DFT results

| compound | case | theory | remark | result |
|---|---|---|---|---|
| clean TiN(100) surface | reaction [C6H5N]H* + Y(MeCp)3 → [C6H5N]Y(MeCp)2* + MeCpH (Y(MeCp)3 = tris(methylcyclopentadienyl)yttrium) at a full inhibitor layer of aniline (bound by aniline → C6H6N* + ½ H2; 4.5 per nm²), 1.78 nm² cell, gas at 10 Pa | transition-state theory on optB88-vdW//r²SCAN+rVV10 | not checked against measurements; from a constrained structure, not a true saddle; the final products' energy is unknown; with estimated vibrations | log10 of net reaction events per site per second at 150 °C, disregarding competing reactions -57.9; log10 of net reaction events per site per second at 250 °C, disregarding competing reactions -47.1; log10 of net reaction events per site per second at 350 °C, disregarding competing reactions -39.7 |
| amorphous WO3 with 4.1 OH per nm² (a model of tungsten's native oxide), carrying the product of O-H* + Ru(acac)2(CO)2 → O-Ru(acac)(CO)2* + Hacac | reaction Ru(acac)(CO)2* + H2 → RuH(CO)2* + Hacac, 1.46 nm² cell | r²SCAN+rVV10 | not checked against measurements; one patch of a glass that a learned potential made; the precursor's own reaction is doubtful | reaction energy before product desorption, relative to the separated reactants 0.11 eV; reaction energy from the separated reactants to the separated products 0.67 eV; product desorption energy 0.56 eV |
| amorphous Al2O3 film surface with an areal OH density of 7.2/nm² | reaction O-[C10H23Si]* + MoO2Cl2 → O-MoOCl2(O[C10H23Si])* at a full inhibitor layer of (dimethylamino)dimethyl(octyl)silane (bound by SiMe2(nOct)(NMe2) + H* → SiC10H23* + C2H7N; 2.7 per nm²), 1.11 nm² cell, gas at 10 Pa | transition-state theory on optB88-vdW//r²SCAN+rVV10 | not checked against measurements; an unconfirmed saddle; one patch of a glass that a learned potential made; the slab has a lower form; with estimated vibrations | lg(k/s⁻¹) for the reaction starting from the adsorbed state, 400 °C 0.1 |
| aminated m-HfO2(001) with 3.8 bridging NH2/nm² and 3.8 bridging OH/nm² | reaction O-H* + MoO2Cl2 → O-MoO2Cl* + HCl, 1.06 nm² cell | HSE06-D3(BJ)//r²SCAN+rVV10 | r2SCAN+rVV10 missed its lab check on barriers; a lower path may exist; the products lie above the transition state; the saddle may be that of another motion; the slab has a lower form | activation energy Ea referenced to the adsorbed state 1.34 eV; transition-state energy referenced to the reactants at infinite separation -0.80 eV |